{"compound": "monoclinic Ag4 Cu1 Ni1 Sn2", "space_group": "Pm, no. 6", "system": "-3.6% biaxial strain in the (010) plane, other dimensions held", "method": "GGA-PBEsol", "density of states within about 0.2 eV of the Fermi level [states/eV per atom]": 0.349, "energy relative to the unstrained cell [meV/atom]": 38.18, "mean in-plane stress, positive in tension [GPa]": -11.32}
{"compound": "trigonal Ge2 Si5 Sn1", "space_group": "P3m1, no. 156", "system": "+1.6% biaxial strain in the (0001) plane, other dimensions held", "method": "GGA-PBEsol", "density of states within about 0.2 eV of the Fermi level [states/eV per atom]": 0.117}
{"compound": "tetragonal La2 Ni1 S6 Si1", "space_group": "P4/mmm, no. 123", "method": "WC", "density of states within about 0.2 eV of the Fermi level [states/eV per atom]": 0.348}
{"compound": "rhombohedral Al1 In1 O3", "space_group": "R3m, no. 160", "method": "GGA-PBEsol", "remark": "doubtful", "density of states within about 0.2 eV of the Fermi level [states/eV per atom]": 0.145}
{"compound": "L12 LaSn3", "space_group": "Pm-3m, no. 221", "method": "rev-vdW-DF2", "remark": "doubtful: the k-mesh, or the interpolation on it, may be too coarse", "density of states within about 0.2 eV of the Fermi level [states/eV per atom]": 0.632, "mean Fermi velocity [10⁵ m/s]": 5.785}
{"compound": "trigonal N4 Ru3 W1", "space_group": "P-3m1, no. 164", "method": "DFT-LDA", "density of states within about 0.2 eV of the Fermi level [states/eV per atom]": 0.988}
{"compound": "monoclinic Mo3 N4 Nb1", "space_group": "C2/m, no. 12", "method": "revPBE+SOC", "density of states within about 0.2 eV of the Fermi level [states/eV per atom]": 0.482}
{"compound": "orthorhombic Nb1 O4 Ru1", "space_group": "Cmmm, no. 65", "method": "GGA-PBE", "density of states within about 0.2 eV of the Fermi level [states/eV per atom]": 0.563, "spin polarisation near the Fermi level [%]": -45.47, "largest spin moment on one atom [μB]": 0.815}